DFT results

Task: estimate the r2SCAN+rVV10 with dielectric-dependent hybrid r2SCAN band edges result for the cubic AlAs (110)/tetragonal ZnSiAs2 (110) heterointerface, lattice match 2 (remark: not checked against measurements).
Answer: valence band offset ΔEv (positive if lower in ZnSiAs2) -0.48 eV and conduction band offset ΔEc (positive if lower in ZnSiAs2) -0.01 eV

Task: estimate the r2SCAN+rVV10 with HSE06 band edges result for the tetragonal PrOBr (001)/rock-salt NiO (100) heterointerface (remark: 4f levels left out).
Answer: valence band offset ΔEv (positive if lower in NiO) -2.19 eV and conduction band offset ΔEc (positive if lower in NiO) -1.44 eV

Q: What does r2SCAN+rVV10 with HSE06 band edges give for the tetragonal AgAlSe2 (103)/tetragonal AgInS2 (103) heterointerface, lattice match 4 (remark: not checked against measurements)?
A: The valence band offset ΔEv (positive if lower in AgInS2) is 0.06 eV and the conduction band offset ΔEc (positive if lower in AgInS2) is 0.92 eV.

Q: What does r2SCAN+rVV10 with HSE06 band edges give for the hexagonal LaBr3 (10-10)/orthorhombic RuP2 (010) heterointerface?
A: The valence band offset ΔEv (positive if lower in RuP2) is -1.35 eV and the conduction band offset ΔEc (positive if lower in RuP2) is 2.01 eV.

Task: estimate the DFT-HSE06 result for F-43m GaSb(110) on P-4m2 CdZnTe2(100) [zincblende (110)], fit 2 (remark: not checked against measurements).
Answer: valence band offset ΔEv (positive if lower in CdZnTe2) 0.74 eV and conduction band offset ΔEc (positive if lower in CdZnTe2) -0.15 eV

Q: What does r2SCAN+rVV10 with HSE06 band edges give for the hexagonal MoTe2 (0001)/rhombohedral NaTmS2 (0001) heterointerface (remark: 4f levels left out)?
A: The valence band offset ΔEv (positive if lower in NaTmS2) is -0.49 eV and the conduction band offset ΔEc (positive if lower in NaTmS2) is -2.45 eV.

Task: estimate the r2SCAN+rVV10 with HSE06 band edges result for the orthorhombic CdP2 (100)/kesterite-type Cu2ZnSnS4 (100) heterointerface.
Answer: valence band offset ΔEv (positive if lower in Cu2ZnSnS4) -0.08 eV and conduction band offset ΔEc (positive if lower in Cu2ZnSnS4) 0.71 eV

Task: estimate the r2SCAN+rVV10 result for the cubic GaAs (110)/tetragonal InGaAs2 (100) [zincblende (110)] heterointerface (remark: not checked against measurements).
Answer: valence band offset ΔEv (positive if lower in InGaAs2) -0.13 eV and conduction band offset ΔEc (positive if lower in InGaAs2) 0.56 eV

Q: What does r2SCAN+rVV10 with dielectric-dependent hybrid r2SCAN band edges give for the tetragonal Ga2AsP (100) [zincblende (110)]/cubic Ge (110) heterointerface (remark: not checked against measurements)?
A: The valence band offset ΔEv (positive if lower in Ge) is -0.78 eV and the conduction band offset ΔEc (positive if lower in Ge) is 0.45 eV.

Task: estimate the r2SCAN+rVV10 result for Pm-3m SrTiO3(100) on Fd-3m Si(100) (remark: this method missed its lab check).
Answer: valence band offset ΔEv (positive if lower in Si) -2.39 eV and conduction band offset ΔEc (positive if lower in Si) -0.87 eV
In the lab, the interface of Si with SrTiO3 shows a valence band offset of 2.38 eV (Si's edge is the higher, film, depends on oxygen content, XPS) and a conduction band offset of 0 eV (in size, photoemission).

Task: estimate the r2SCAN+rVV10 with HSE06 band edges result for the tetragonal Ba3TiS5 (001)/chalcopyrite MgGeAs2 (001) heterointerface.
Answer: valence band offset ΔEv (positive if lower in MgGeAs2) -0.03 eV and conduction band offset ΔEc (positive if lower in MgGeAs2) 0.66 eV

Q: What does r2SCAN+rVV10 give for the chalcopyrite AgInTe2 (001)/tetragonal CdZnTe2 (001) [zincblende (100)] heterointerface, lattice match 4 (remark: not checked against measurements)?
A: The valence band offset ΔEv (positive if lower in CdZnTe2) is 0.30 eV and the conduction band offset ΔEc (positive if lower in CdZnTe2) is -0.43 eV.

Q: What does r2SCAN+rVV10 with dielectric-dependent hybrid r2SCAN band edges give for the tetragonal AgAlS2 (101)/tetragonal ZnSiAs2 (101) heterointerface (remark: this method missed its lab check)?
A: The valence band offset ΔEv (positive if lower in ZnSiAs2) is -1.26 eV and the conduction band offset ΔEc (positive if lower in ZnSiAs2) is 0.78 eV.

Task: estimate the r2SCAN+rVV10 result for the tetragonal ZnSnAs2 (100)/cubic ZnSe (100) heterointerface, lattice match 2 (remark: not checked against measurements).
Answer: valence band offset ΔEv (positive if lower in ZnSe) 1.20 eV and conduction band offset ΔEc (positive if lower in ZnSe) -0.30 eV

Task: estimate the r2SCAN+rVV10 with HSE06 band edges result for the tetragonal PdS (110)/cubic Si (110) heterointerface.
Answer: valence band offset ΔEv (positive if lower in Si) -0.50 eV and conduction band offset ΔEc (positive if lower in Si) -0.74 eV

Task: estimate the DFT-HSE06 result for the tetragonal AlInP2 (100) [zincblende (110)]/tetragonal InGaAs2 (112) [zincblende (110)] heterointerface, lattice match 3 (remark: not checked against measurements).
Answer: valence band offset ΔEv (positive if lower in InGaAs2) -0.78 eV and conduction band offset ΔEc (positive if lower in InGaAs2) 0.81 eV

Task: estimate the r2SCAN+rVV10 with HSE06 band edges result for the cubic BaZrO3 (110)/hexagonal SrIn2P2 (10-10) heterointerface.
Answer: valence band offset ΔEv (positive if lower in SrIn2P2) -3.82 eV and conduction band offset ΔEc (positive if lower in SrIn2P2) -0.14 eV

Q: What does r2SCAN+rVV10 with dielectric-dependent hybrid r2SCAN band edges give for the cubic AlAs (110)/tetragonal CdSiAs2 (110) heterointerface (remark: not checked against measurements)?
A: The valence band offset ΔEv (positive if lower in CdSiAs2) is -0.46 eV and the conduction band offset ΔEc (positive if lower in CdSiAs2) is 0.24 eV.

Q: What does r2SCAN+rVV10 with HSE06 band edges give for Pm-3m SrTiO3(100) on Fm-3m SrTe(100)?
A: The valence band offset ΔEv (positive if lower in SrTe) is -2.36 eV and the conduction band offset ΔEc (positive if lower in SrTe) is -1.22 eV.

Task: estimate the r2SCAN+rVV10 with HSE06 band edges result for the monoclinic YTaO4 (001)/hexagonal ZnO (11-20) heterointerface.
Answer: valence band offset ΔEv (positive if lower in ZnO) -0.56 eV and conduction band offset ΔEc (positive if lower in ZnO) 2.55 eV

Q: What does r2SCAN+rVV10 with HSE06 band edges give for the monoclinic LaTaO4 (100)/cubic SrTiO3 (110) heterointerface?
A: The valence band offset ΔEv (positive if lower in SrTiO3) is -0.05 eV and the conduction band offset ΔEc (positive if lower in SrTiO3) is 1.61 eV.

Task: estimate the r2SCAN+rVV10 with dielectric-dependent hybrid r2SCAN band edges result for the tetragonal CdSnAs2 (110)/chalcopyrite AgGaTe2 (110) heterointerface (remark: not checked against measurements).
Answer: valence band offset ΔEv (positive if lower in AgGaTe2) 0.02 eV and conduction band offset ΔEc (positive if lower in AgGaTe2) -0.95 eV

Q: What does r2SCAN+rVV10 with HSE06 band edges give for the orthorhombic antiperovskite Ba3GeO (010)/tetragonal AgTcO4 (001) heterointerface?
A: The valence band offset ΔEv (positive if lower in AgTcO4) is 2.58 eV and the conduction band offset ΔEc (positive if lower in AgTcO4) is 0.65 eV.

Task: estimate the r2SCAN+rVV10 with HSE06 band edges result for the orthorhombic Bi2O2S (110)/cubic BaF2 (111) heterointerface.
Answer: valence band offset ΔEv (positive if lower in BaF2) 4.08 eV

Task: estimate the r2SCAN+rVV10 with dielectric-dependent hybrid r2SCAN band edges result for the cubic CuBr (110)/tetragonal AlGaAs2 (112) [zincblende (110)] heterointerface, lattice match 2 (remark: not checked against measurements).
Answer: valence band offset ΔEv (positive if lower in AlGaAs2) -0.66 eV and conduction band offset ΔEc (positive if lower in AlGaAs2) 0.16 eV

Q: What does r2SCAN+rVV10 with HSE06 band edges give for the tetragonal AlGaAs2 (100) [zincblende (110)]/tetragonal BaTiO3 (110) heterointerface?
A: The valence band offset ΔEv (positive if lower in BaTiO3) is 3.27 eV and the conduction band offset ΔEc (positive if lower in BaTiO3) is 1.74 eV.

Q: What does r2SCAN+rVV10 with HSE06 band edges give for Fm-3m PbS(100) on F-43m AlP(110)?
A: The valence band offset ΔEv (positive if lower in AlP) is 0.99 eV.

Q: What does r2SCAN+rVV10 with HSE06 band edges give for the zinc-blende BN (110)/cubic Cs2PtCl6 (110) heterointerface?
A: The valence band offset ΔEv (positive if lower in Cs2PtCl6) is 0.49 eV and the conduction band offset ΔEc (positive if lower in Cs2PtCl6) is 3.13 eV.

Task: estimate the r2SCAN+rVV10 with dielectric-dependent hybrid r2SCAN band edges result for the tetragonal ZnSnAs2 (100)/B3 BeTe (100) heterointerface, lattice match 2 (remark: not checked against measurements).
Answer: valence band offset ΔEv (positive if lower in BeTe) 0.85 eV and conduction band offset ΔEc (positive if lower in BeTe) -1.25 eV

Q: What does r2SCAN+rVV10 with HSE06 band edges give for the cubic CdTe (110)/cubic AlP (110) heterointerface?
A: The valence band offset ΔEv (positive if lower in AlP) is 0.30 eV and the conduction band offset ΔEc (positive if lower in AlP) is -0.67 eV.

Task: estimate the r2SCAN+rVV10 with HSE06 band edges result for the rhombohedral Sr2NI (0001)/tetragonal SrWO4 (112) heterointerface.
Answer: valence band offset ΔEv (positive if lower in SrWO4) 2.21 eV and conduction band offset ΔEc (positive if lower in SrWO4) -0.94 eV

Q: What does r2SCAN+rVV10 with HSE06 band edges give for the cubic PbSe (100)/tetragonal AlInP2 (100) [zincblende (110)] heterointerface?
A: The valence band offset ΔEv (positive if lower in AlInP2) is 0.68 eV.